DFT results

Within PBEsol, the neutral V_Si defect (next to 1 Ge and 3 Si) in Si4Ge3Sn (P3m1) (32-atom cell, from the pure elements) is found to have a formation energy of 0.6 eV.
CoFe (Cmme) was studied in r²SCAN, where its theoretical band gap equals 0.0 eV. Measurements on CoFe (phase not stated) find a band gap of 0 eV (metallic, no gap).
Au3Y3SeS5 (R3) was studied in PET-OMat-S (machine-learned potential) (remark: doubtful: the cell and its end members may not have kept one structure), where its energy of mixing from AuYS2 and AuYSe2 in the P3m1 structure equals -14.51 meV/atom.
The neutral V_Hg defect in PtHg4 (Im-3m) (25-atom cell) was studied in PBE, where its mean outward shift of the defect site's first shell of neighbours equals 0.057 Å and its largest shift of a host atom equals 0.261 Å.
The Hg_Au defect in AuCuSn2 (P-3m1) (11.1% Hg) was studied in PBEsol, where its lattice constant a equals 4.252 Å, its lattice constant c equals 5.236 Å, its mean distance from the doped site to its 8 nearest neighbours equals 2.850 Å and its change in volume per atom equals 1.028 %.
The neutral Li_i defect in cubic CaF2 (24-atom cell) was studied in PBE, where its largest shift of a host atom equals 0.143 Å.
Within LDA, the Al_Cd defect in Mg2SnCdSe4 (P4/mmm) (1 in 4) (remark: doubtful: it includes the strain energy of another functional's geometry) is found to have a substitution energy of -0.2 eV.
A (0001) slab of Mn3Ir (about 8 Å thick, with Mg for the outermost Mn) was studied in r²SCAN, where its work function equals 4.1 eV.